Calculated properties

a free-standing (110) film of 3 cation layers cut from polar orthorhombic (Pca21) ZrO2, polar axis c, bare by PBEsol on r²SCAN+rVV10 geometries (remark: not checked against measurements) → polymorph energy of the bulk from which the slab was cut, measured from the monoclinic (P21/c) bulk 52.3 meV per cation
a free-standing (010) film of 2 cation layers cut from polar orthorhombic (Pca21) Hf0.5Zr0.5O2, polar axis c, Hf and Zr in alternate planes, bare by PBEsol on r²SCAN+rVV10 geometries (remark: not checked against measurements) → polymorph energy of the bulk from which the slab was cut, measured from the monoclinic (P21/c) bulk 55.2 meV per cation
free-standing (111) slab of polar orthorhombic (Pca21) HfO2 with 5 cation layers, polar axis along c, 1 HF adsorbed on each surface per 45 Å² cell by LDA on r²SCAN+rVV10 geometries (remark: not checked against measurements) → polymorph energy of the bulk from which the slab was cut, measured from the monoclinic (P21/c) bulk 48.6 meV per cation